Computed values

[GGA-PBEsol] Li2SiSSe2 [Cmc2_1] (remark: without LO-TO splitting): highest optical phonon frequency at Γ = 471 cm^-1
[PET-MAD-S 1.6 (machine-learned potential)] Ta2O5 [Pmmn], -1% uniaxial strain along [001]: energy relative to the unstrained structure = 1.528 meV/atom, tension-positive uniaxial stress = -4.579 GPa
[PET-OMat-S+D3(BJ) (machine-learned potential)] In2Ga3AsBi4 [R3m]: ΔHf = 0.1 eV/atom
[MACE-MPA-0 (machine-learned potential)] TiRhCo4 [F-43m]: lowest zone-center optical phonon frequency (negative if imaginary) = 89.25 cm^-1
[HSE] Zn3PbS2Se2 [Pm]: volume = 25 Å^3/atom
[LDA (VWN)] cesium dichlorobromide [R-3m]: electron effective mass m* = 0.84 m0
[SevenNet-0 (machine-learned potential)] Ca3Sn2PbSe6 [C2/m] (remark: without LO-TO splitting): highest optical phonon frequency at Γ = 144 cm^-1
[HSE] cadmium sulfide [Pmmn]: calculated Eg (direct) = 2.215 eV [lab value: CdS (wurtzite, P63mc): band gap = 2.41 eV (direct)]